Computed values

Calculations on a freestanding 5.06 nm (110) film of cubic NiAl (nickel monoaluminide) (Pm-3m, #221) (25-layer slab at 300 K, current in the [001] direction, from site projections within atomic spheres) with r2SCAN meta-GGA yield a proportion of the total ballistic conductance G_bal on the Al and Ni atoms of plane 1 from the top of 4.9 %, a proportion of the total ballistic conductance G_bal on the Al and Ni atoms of plane 2 from the top of 4.1 %, a proportion of the total ballistic conductance G_bal on the Al and Ni atoms of plane 3 from the top of 4.1 %, a proportion of the total ballistic conductance G_bal on the Al and Ni atoms of plane 4 from the top of 3.9 %, a proportion of the total ballistic conductance G_bal on the Al and Ni atoms of plane 5 from the top of 3.7 % and a proportion of the total ballistic conductance G_bal on the Al and Ni atoms of plane 6 from the top of 3.9 %.
Calculations on a freestanding 0.75 nm (101) film of tetragonal CuAl2 (copper dialuminide) (I4/mcm, #140) (12-atomic-layer slab, Al-terminated on both sides, unrelaxed spacing of 0.34 Å to the subsurface Cu layer, ordered F adlayer (4.3 atoms/nm²) on the top surface, T = 300 K, transport along [1-1-1], projected onto atomic spheres) with r2SCAN meta-GGA yield a relative contribution of atomic layer 6 from the top (aluminum) to the ballistic conductance of 6.4 %, a relative contribution of atomic layer 7 from the top (aluminum) to the ballistic conductance of 4.7 %, a relative contribution of atomic layer 8 from the top (copper) to the ballistic conductance of 14.9 %, a relative contribution of atomic layer 9 from the top (aluminum) to the ballistic conductance of 5.2 %, a relative contribution of atomic layer 10 from the top (aluminum) to the ballistic conductance of 4.8 % and a relative contribution of atomic layer 11 from the top (copper) to the ballistic conductance of 14.3 %.
With r2SCAN meta-GGA, we obtain for a freestanding 1.73 nm (111) film of cubic AuAl2 (purple gold) (Fm-3m, #225) (15-atomic-layer slab, Al-terminated on both sides, unrelaxed spacing of 0.87 Å to the subsurface Au layer, T = 300 K, transport along [10-1], projected onto atomic spheres) a relative contribution of atomic layer 7 from the top (aluminum) to the ballistic conductance of 3.5 % and a relative contribution of atomic layer 8 from the top (gold) to the ballistic conductance of 11.8 %.
With r2SCAN meta-GGA, we obtain for a free-standing 1.13 nm thick (11-20) film of MoP (P-6m2) (7 atomic layers, with 5.6 F atoms/nm² adsorbed in an ordered layer on the top face, 300 K, current along [0001], by projection on atomic spheres) (remark: magnetic here, unlike the bulk, perhaps spuriously; functionals differ widely on its moments) a proportion of the total ballistic conductance G_bal in the fluorine adlayer of 2.4 %, a proportion of the total ballistic conductance G_bal on the Mo and P atoms of plane 1 from the top of 27.7 %, a proportion of the total ballistic conductance G_bal on the Mo and P atoms of plane 2 from the top of 11.6 %, a proportion of the total ballistic conductance G_bal on the Mo and P atoms of plane 3 from the top of 11.8 %, a proportion of the total ballistic conductance G_bal on the Mo and P atoms of plane 4 from the top of 12.3 % and a proportion of the total ballistic conductance G_bal on the Mo and P atoms of plane 5 from the top of 9.6 %.
With r2SCAN meta-GGA, we obtain for a free-standing 1.18 nm thick (001) film of W2N (I41/amd) (18 atomic layers, both faces W-terminated and cut 0.14 Å above the next N layer, 300 K, current along the more conductive in-plane <100> axis, by projection on atomic spheres) a relative contribution of atomic layer 7 from the top (tungsten) to the ballistic conductance of 8.8 %, a relative contribution of atomic layer 8 from the top (nitrogen) to the ballistic conductance of 1.1 %, a relative contribution of atomic layer 9 from the top (tungsten) to the ballistic conductance of 7.0 %, a relative contribution of atomic layer 10 from the top (tungsten) to the ballistic conductance of 7.0 %, a relative contribution of atomic layer 11 from the top (nitrogen) to the ballistic conductance of 1.1 % and a relative contribution of atomic layer 12 from the top (tungsten) to the ballistic conductance of 8.8 %.
Calculations on a freestanding 3.07 nm (100) film of cubic CoSi (cobalt monosilicide) (P2_13, #198) (thickness 56 atomic layers, Co and Si outermost on each face, cut 1.32 Å above the subsurface Co/Si layer, 300 K, current flow in the less conducting <100> direction of the film plane, resolved by atomic-sphere projection) with r2SCAN meta-GGA (remark: magnetic here, unlike the bulk, perhaps spuriously; functionals differ widely on its moments) yield a relative contribution of atomic layer 1 from the top (silicon) to the ballistic conductance of 0.5 %, a relative contribution of atomic layer 2 from the top (cobalt) to the ballistic conductance of 3.2 %, a relative contribution of atomic layer 3 from the top (cobalt) to the ballistic conductance of 3.3 %, a relative contribution of atomic layer 4 from the top (silicon) to the ballistic conductance of 0.1 %, a relative contribution of atomic layer 5 from the top (silicon) to the ballistic conductance of 0.1 % and a relative contribution of atomic layer 6 from the top (cobalt) to the ballistic conductance of 2.4 %.